Computed values

rev-vdW-DF2 gives the reaction Pt(MeCp)(CH3)3* → Pt(MeCp)(CH3)2* + CH3* on Si-terminated PtSi(011) (axes b < a < c) precovered with 3.8 N(CH3)2 per nm² (1.58 nm² cell) (remark: this method missed its lab check on clean surfaces' barriers) a transition-state energy relative to the adsorbed reactant of 0.63 eV and a transition-state level on the energy profile, with the gas-phase reactant as zero of 0.12 eV.
DD-PBE0 on r²SCAN+rVV10 geometries gives MgO:Be (rock salt, 1 Be_Mg in 16 f.u.) ((001) film clamped to the lattice of VN, space group Cm) (remark: not checked against measurements) a calculated E$_{gap}$ of 8.22 eV.
HSE06 ΔSCF on r²SCAN+rVV10 geometries predicts that a Ta atom (bonded to 4 N) of gaseous (tert-butylimido)tris(ethylmethylamido)tantalum (Ta(NtBu)(NEtMe)3) (isolated molecule) (remark: its lab check passed, but lacked some of these elements; less sure for a transition metal in a compound) has a XPS chemical shift of Ta 4f7/2 vs. Ta bonded to 5 Cl in TaCl$_5$(g) of -5.02 eV.
PBEsol on HSE06 geometries predicts that a pair made of B at the Si position and a N monovacancy in sinoite (disilicon dinitride oxide) (charge -1, spin 1/2, about C1 symmetry, nucleus: Si with 1 O at 1.65 Å, 2 N at 1.74 to 1.77 Å and 1 Si at 2.48 Å, 3.43 Å from the atom with the most spin) (remark: this charge is never the stable one; the isotropic part lacks core polarization) has an isotropic part of the ²⁹Si hyperfine tensor of -454 MHz and a ²⁹Si anisotropic hyperfine parameter b (with A∥ = a + 2b) of -17.7 MHz.